Calculated properties

NbB₂ (P6/mmm), Ti diffusion via vacancies, on Nb's site, paired with a vacancy of Nb / PBEsol on r2SCAN geometries (remark: the same calculation in r2SCAN missed its lab check) / diffusion activation energy at constant vacancy concentration 6.37 eV